crystal	symmetry	case	method	remark	result
HgCd₂Zn₃S₆	Pm	-	DFT-PBEsol	-	hole effective mass (harmonic mean over directions) 0.272 m_0; mixing enthalpy with respect to Pm Cd₅HgS₆ and Pm Zn₅HgS₆ 7.238 meV atom⁻¹
ordered GaSe₀.₅S₀.₅	P6₃mc	2D slab, layer number N = 1	PBE+D3(BJ)	-	hole effective mass (harmonic mean over directions) 3.194 m_0
NiFe₅	R3̄m	-	MACE-MPA-0 (machine-learned potential)	without LO-TO splitting	maximum zone-center phonon frequency (no LO-TO splitting) 232 cm^-1
SnZr₂SrBa₂O₉	Cmmm	-	rigid-ion Morse (force field)	doubtful: the cell and its end members may not have kept one structure	mixing enthalpy with respect to Cmmm Ba₃Zr₂SnO₉ and Cmmm Sr₃Zr₂SnO₉ -0.685 meV atom⁻¹
BiSb3Se2S4	-	sheet	DFT-PBEsol	-	E_vac − E_CBM 5.18 eV
Ti	-	(112̄0)-oriented film, around 7 angstroms thick, outermost titanium swapped out for aluminum	DFT-PBEsol	-	⟨d_NN⟩ 2.762 angstrom; thickness between the outermost atoms 5.760 angstrom; nearest-neighbor distance between a substituted site and the rest of the film 2.741 angstrom
MgCdF4	Cmmm	(100) surface, 10.4 Å film	DFT (LDA)	-	theoretical band gap 3.01 eV
Ti₂CoFe	Fm3̄m	-	DFT-PBEsol	-	bulk modulus B_0 194 GPa
Al₃Ni₂Rh	C2/m	(001) facet, 12.4 Å thick film	DFT-PBEsol	-	mean density of states in a window of roughly ±0.2 eV centred on E_F 0.523 states/eV per atom
ZnMn₂S₃	Immm	(001) facet, 21.4 Å thick film	HSE03	not the ground state	largest local magnetic moment (spin contribution) 4.366 μ_B
TiZrHfS₆	R3	2D slab, layer number N = 1	DFT (LDA)	-	E_vac − E_CBM 5.64 eV
Pd₂Pt	P3̄m1	-	r²SCAN+SOC	doubtful	mean density of states in a window of roughly ±0.4 eV centred on E_F 1.432 states/eV per atom
ordered Zr₀.₅Ti₀.₅Si₂	Amm2	(010) facet, 7.2 Å thick film	DFT-PBE	-	mean density of states in a window of roughly ±0.2 eV centred on E_F 0.702 states/eV per atom
Cd2SSe	P3m1	(11-20) surface, 4.3 Å film	HSE06@PBE	-	theoretical band gap 3.06 eV
rock-salt RbBr	Fm3̄m	(001) facet, 13.6 Å thick film	DFT-PBE	-	E_vac − E_VBM 5.82 eV
Sn₃HfO₈	Pmmm	Zr-for-Sn substitution (Zr_Sn) (site 2 of 3), 1 out of 6	DFT-PBE	doubtful: it includes the strain energy of another functional's geometry	ΔE_sub -5.51 eV